{"compound": "gersdorffite (nickel sulfarsenide)", "space_group": "P213", "method": "DFT (r2SCAN)", "remark": "the magnetic order is undecided", "largest atomic magnetic moment [Bohr magnetons]": 0.36, "magnetisation μ_0M [T]": 0.10, "Fermi-level spin polarization magnitude [%]": 27, "lowest energy among non-FM spin configurations, referenced to FM [meV per magnetic atom]": 1}
{"compound": "NbVSe4", "space_group": "P-6m2", "method": "DFT (r2SCAN)", "largest atomic magnetic moment [Bohr magnetons]": 1.12, "magnetisation μ_0M [T]": 0.17, "Fermi-level spin polarization magnitude [%]": 18, "lowest energy among non-FM spin configurations, referenced to FM [meV per magnetic atom]": 25}
{"compound": "K3FeO3", "space_group": "C2/m", "method": "DFT-PBE", "largest atomic magnetic moment [Bohr magnetons]": 3.30, "magnetisation μ_0M [T]": 0.00, "lowest energy among non-FM spin configurations, referenced to FM [meV per magnetic atom]": -166}
{"compound": "CaFeO2", "space_group": "P-4m2", "method": "r²SCAN+U+rVV10", "largest atomic magnetic moment [Bohr magnetons]": 3.34, "magnetisation μ_0M [T]": 0.00, "lowest energy among non-FM spin configurations, referenced to FM [meV per magnetic atom]": -122.2}